Computed values

Mg4CuO5 in I4/m
functional: r²SCAN
enthalpy of formation: -2.48 eV atom⁻¹